Calculated properties

| Compound | Symmetry | Theory | V/N [Å3/atom] |
|---|---|---|---|
| MgGaAlSe4 | I-4 | r2SCAN+rVV10 | 25.1 |
| Rh4Zn3As | P4/mmm | PBEsol | 13.2 |
| rhombohedral ordered Cd0.5Zn0.5Te0.5Se0.5 | R3m | r2SCAN+rVV10 | 28.2 |
| TiNiPt6 | P4/mmm | r2SCAN | 14.7 |
| triclinic Co2Sn13 | P-1 | r2SCAN | 25.9 |
| rhombohedral CuGeAsSe | R3m | HSEsol | 21.2 |
| monoclinic BeGeAsP | Cc | r2SCAN | 18.6 |
| tetragonal Ta2ZnGa2Al3 | P-4m2 | r2SCAN | 15.6 |
| trigonal Sr2Mg(CO3)3 | P31c | r2SCAN | 12.3 |
| BeSnSb2 | I-42d | r2SCAN+rVV10 | 27.8 |
| rhombohedral YBi(BO3)2 | R-3 | r2SCAN | 12.4 |
| tetragonal FeAl5 | I4/mcm | r2SCAN | 15.7 |